Simulation summary

amorphous oxide with a metal composition of In:Ga:Zn = 1:2:1, Zn atom (bonded to 4 O at 1.95 to 1.98 Å), non-defective cell, melt-quench realization 1 / r²SCAN (remark: such values missed their lab check; a learned potential made the glass) / ⁶⁷Zn quadrupolar coupling constant C_Q: -6.0 MHz / electric-field-gradient (EFG) asymmetry η: 0.61
amorphous In-Ga-Zn oxide (In:Ga:Zn = 1:3:6), Zn atom (bonded to 4 O; 3.94 Å from the defect) at an O vacancy (charge 0; the missing O was bonded to 2 Ga and 1 Zn; nearest metals Ga at 1.3 Å, Ga at 1.3 Å, Zn at 3.0 Å, Zn at 3.0 Å and Zn at 3.5 Å) / HSE06 on r2SCAN geometries (remark: such values missed their lab check; a learned potential made the glass; includes a lasting rearrangement of the glass) / ⁶⁷Zn quadrupolar coupling constant C_Q: 28.3 MHz
InGaZnO4 in a low-density amorphous state at 5.53 g/cm³, Zn atom (bonded to 4 O at 1.93 to 2.04 Å), non-defective cell, melt-quench realization 8 / r²SCAN (remark: such values missed their lab check; a learned potential made the glass) / ⁶⁷Zn quadrupolar coupling constant C_Q: 17.7 MHz / electric-field-gradient (EFG) asymmetry η: 0.53
amorphous oxide with a metal composition of In:Ga:Zn = 1:3:2, Zn atom (bonded to 4 O; 2.45 Å from the defect) at interstitial H (charge +1; as a hydroxyl; nearest metals Ga at 2.4 Å, Zn at 2.5 Å, Ga at 2.9 Å, In at 3.0 Å and In at 3.0 Å) / r²SCAN (remark: such values missed their lab check; a learned potential made the glass; the sign means little, as η is near 1) / ⁶⁷Zn quadrupolar coupling constant C_Q: -10.2 MHz / electric-field-gradient (EFG) asymmetry η: 0.96
amorphous oxide with a metal composition of In:Ga:Zn = 1:1:2, Zn atom (bonded to 4 O; 3.76 Å from the defect) at interstitial H (charge +1; as a hydroxyl; nearest metals Ga at 2.4 Å, Zn at 2.5 Å, Zn at 2.6 Å, Zn at 2.8 Å and Ga at 2.9 Å) / LAK on r2SCAN geometries (remark: such values missed their lab check; a learned potential made the glass) / ⁶⁷Zn quadrupolar coupling constant C_Q: -23.9 MHz
a-InZnO (In:Zn = 1:1), Zn atom (bonded to 4 O at 1.95 to 2.03 Å), non-defective cell, melt-quench realization 1 / r²SCAN (remark: such values missed their lab check; a learned potential made the glass) / ⁶⁷Zn quadrupolar coupling constant C_Q: -10.6 MHz / electric-field-gradient (EFG) asymmetry η: 0.74
amorphous oxide with a metal composition of In:Ga:Zn = 5:1:6, Zn atom (bonded to 4 O at 1.96 to 2.06 Å), non-defective cell, melt-quench realization 3 / HSE06 on r2SCAN geometries (remark: such values missed their lab check; a learned potential made the glass) / ⁶⁷Zn quadrupolar coupling constant C_Q: 14.1 MHz
amorphous In-Ga-Zn oxide (In:Ga:Zn = 2:1:2), Zn atom (bonded to 4 O at 1.87 to 2.13 Å), defect-free, quenched sample 2 / r²SCAN (remark: such values missed their lab check; a learned potential made the glass) / ⁶⁷Zn quadrupolar coupling constant C_Q: -30.2 MHz / electric-field-gradient (EFG) asymmetry η: 0.87
a-GaZnO (Ga:Zn = 1:5), Zn atom (with a share of the trapped electrons; neighbours O at 1.88 and 2.07 Å; nearest metal Zn at 2.54 Å; 4.51 Å from the defect) at interstitial H (charge -1; as a hydroxyl; nearest metals Zn at 2.4 Å, Zn at 2.4 Å, Zn at 2.6 Å, Zn at 2.6 Å and Zn at 3.3 Å) / r²SCAN (remark: such values missed their lab check; a learned potential made the glass; it may ionize in a larger cell; metals trap two of the electrons, and in HSE06 such forms are almost never as stable as charge +1; includes a lasting rearrangement of the glass; the sign means little, as η is near 1) / ⁶⁷Zn quadrupolar coupling constant C_Q: 39.0 MHz / electric-field-gradient (EFG) asymmetry η: 0.86
amorphous In-Ga-Zn oxide (In:Ga:Zn = 2:1:1), Zn atom (bonded to 4 O; 3.44 Å from the defect) at an O vacancy holding one H (charge +1; as H on metal; the missing O was bonded to 1 In, 1 Ga and 2 Zn; nearest metals In at 1.9 Å, Zn at 2.0 Å, Zn at 2.1 Å, Ga at 2.2 Å and Ga at 3.6 Å) / r²SCAN (remark: such values missed their lab check; a learned potential made the glass) / ⁶⁷Zn quadrupolar coupling constant C_Q: 15.5 MHz / electric-field-gradient (EFG) asymmetry η: 0.79
amorphous oxide with a metal composition of In:Ga:Zn = 2:2:1, Zn atom (bonded to 4 O at 1.91 to 2.09 Å), non-defective cell, melt-quench realization 6 / LAK on r2SCAN geometries (remark: such values missed their lab check; a learned potential made the glass; the sign means little, as η is near 1) / ⁶⁷Zn quadrupolar coupling constant C_Q: 20.3 MHz
a-InZnO (In:Zn = 1:5), Zn atom (bonded to 4 O; 3.97 Å from the defect) at interstitial H (charge -1; as a hydroxyl; nearest metals Zn at 2.4 Å, Zn at 2.5 Å, Zn at 2.5 Å, Zn at 2.5 Å and Zn at 2.6 Å) / LAK on r2SCAN geometries (remark: such values missed their lab check; a learned potential made the glass; it may ionize in a larger cell; metals trap two of the electrons, and in HSE06 such forms are almost never as stable as charge +1) / ⁶⁷Zn quadrupolar coupling constant C_Q: 27.5 MHz
amorphous oxide with a metal composition of In:Ga:Zn = 2:1:3, Zn atom (bonded to 4 O at 1.92 to 2.13 Å) (the lower in coupling of 2 such), non-defective cell, melt-quench realization 2 / HSE06 on r2SCAN geometries (remark: such values missed their lab check; a learned potential made the glass; the sign means little, as η is near 1) / ⁶⁷Zn quadrupolar coupling constant C_Q: -26.5 MHz
amorphous oxide with a metal composition of In:Ga:Zn = 3:1:2, Zn atom (bonded to 4 O; 3.60 Å from the defect) at an O vacancy (charge 0; the missing O was bonded to 1 In, 1 Ga and 2 Zn; nearest metals Ga at 1.7 Å, Zn at 1.8 Å, Zn at 1.9 Å, In at 2.6 Å and Ga at 3.3 Å) / LAK on r2SCAN geometries (remark: such values missed their lab check; a learned potential made the glass) / ⁶⁷Zn quadrupolar coupling constant C_Q: -18.6 MHz
amorphous In-Ga-Zn oxide (In:Ga:Zn = 5:1:3), Zn atom (with a share of the trapped electrons; neighbours O at 1.89, 2.01 and 2.03 Å; nearest metal In at 2.64 Å; 3.81 Å from the defect) at interstitial H (charge -1; as a hydroxyl; nearest metals Ga at 2.4 Å, Ga at 2.5 Å, In at 2.6 Å, Zn at 3.0 Å and In at 3.1 Å) / HSE06 on r2SCAN geometries (remark: such values missed their lab check; a learned potential made the glass; it may ionize in a larger cell; metals trap two of the electrons, and in HSE06 such forms are almost never as stable as charge +1; includes a lasting rearrangement of the glass) / ⁶⁷Zn quadrupolar coupling constant C_Q: -23.4 MHz / electric-field-gradient (EFG) asymmetry η: 0.55
a-InZnO (In:Zn = 1:3), Zn atom (bonded to 5 O; 3.27 Å from the defect) at an O vacancy (charge 0; the missing O was bonded to 2 In and 2 Zn; nearest metals In at 1.7 Å, Zn at 2.3 Å, In at 2.5 Å, Zn at 2.6 Å and Zn at 3.1 Å) / HSE06 on r2SCAN geometries (remark: such values missed their lab check; a learned potential made the glass; it may ionize in a larger cell; includes a lasting rearrangement of the glass) / ⁶⁷Zn quadrupolar coupling constant C_Q: 23.9 MHz